| crystal | space group | case | functional | remark | result |
|---|---|---|---|---|---|
| CoNi3Al4 | C2/m | Ga substituting for Co, 1 in 4 | HSE | - | near-Fermi-level density of states (DOS, window half-width ≈ 0.4 eV) 0.231 states/eV per atom; spin polarization near EF -2.97 %; cell spin magnetic moment 5.571 μ_B; largest local magnetic moment (spin contribution) 1.589 μ_B |
| Fe13Ir3 | P4/mmm | neutral Ir vacancy (site 2 of 3), 32-atom cell | TM | - | near-Fermi-level density of states (DOS, window half-width ≈ 0.4 eV) 0.795 states/eV per atom; spin polarization near EF -7.83 %; cell spin magnetic moment 72.74 μ_B; largest local magnetic moment (spin contribution) 2.791 μ_B |
| GdAl2Si2 (gadolinium aluminum silicide) | P-3m1, No. 164 | Ca_Gd, sublattice concentration 1/6 | SCAN+rVV10 | - | near-Fermi-level density of states (DOS, window half-width ≈ 0.4 eV) 0.275 states/eV per atom; spin polarization near EF 10.49 %; cell spin magnetic moment 36.39 μ_B; largest local magnetic moment (spin contribution) 6.956 μ_B |
| La2Pt4InSi3 (lanthanum platinum indium silicide) | C222, No. 21 | Zn_Si (4-fold site), sublattice concentration 1/9 | GGA-PBEsol | - | near-Fermi-level density of states (DOS, window half-width ≈ 0.4 eV) 0.544 states/eV per atom |
| Mg4As3 (magnesium arsenide) | I-43d, No. 220 | Ag_Mg, sublattice concentration 1/16 | DFT-LDA | - | near-Fermi-level density of states (DOS, window half-width ≈ 0.4 eV) 0.108 states/eV per atom |
| La6RhZn2 | P-62m | neutral O interstitial, 27-atom cell | SCAN+rVV10 | - | near-Fermi-level density of states (DOS, window half-width ≈ 0.4 eV) 1.057 states/eV per atom |
| Y3Rh3In2 intermetallic | P6_3/mcm, No. 193 | neutral V_Y, supercell of 32 atoms | r2SCAN+SOC | - | near-Fermi-level density of states (DOS, window half-width ≈ 0.4 eV) 0.596 states/eV per atom |
| CaRh2P2 | I4/mmm | - | OFR2 | - | near-Fermi-level density of states (DOS, window half-width ≈ 0.4 eV) 0.528 states/eV per atom |
| Sc7CBr12 | R3, No. 146 | Bi_Sc (6-fold site), 14.3% Bi substitution | optB86b-vdW | doubtful: a missing or small moment may come from starting with too little spin, or none | near-Fermi-level density of states (DOS, window half-width ≈ 0.4 eV) 0.384 states/eV per atom |
| Ga6N5As | Cm, No. 8 | - | v2-sregTM | - | near-Fermi-level density of states (DOS, window half-width ≈ 0.4 eV) 0.038 states/eV per atom |
| Zr6RuBi2 intermetallic | P31m, No. 157 | - | OFR2 | - | near-Fermi-level density of states (DOS, window half-width ≈ 0.4 eV) 0.919 states/eV per atom |
| Cr4SbSe8 | R-3m, No. 166 | neutral H_i, supercell of 26 atoms | GGA-PBEsol | - | near-Fermi-level density of states (DOS, window half-width ≈ 0.4 eV) 0.373 states/eV per atom; spin polarization near EF 88.85 %; cell spin magnetic moment 23.03 μ_B; largest local magnetic moment (spin contribution) 3.065 μ_B |
| ZrSnS2Te2 | P3m1, No. 156 | Sb_Sn (next to 6 Te), sublattice concentration 1/8 | r2SCAN+rVV10 | - | near-Fermi-level density of states (DOS, window half-width ≈ 0.4 eV) 0.334 states/eV per atom |
| TiNiC | P-62m | - | HLE17 | doubtful: the average over energy may be far from the value at the Fermi level itself, and can even change the other way | near-Fermi-level density of states (DOS, window half-width ≈ 0.4 eV) 0.468 states/eV per atom |
| ZrSn3Se8 (zirconium tin selenide) | P2/m, No. 10 | - | r2SCAN+D3(BJ) | doubtful | near-Fermi-level density of states (DOS, window half-width ≈ 0.4 eV) 0.127 states/eV per atom |
| Hf2MoZn2 intermetallic | Cmmm, No. 65 | W_Mo, sublattice concentration 1/7 | HSE | - | near-Fermi-level density of states (DOS, window half-width ≈ 0.4 eV) 0.520 states/eV per atom |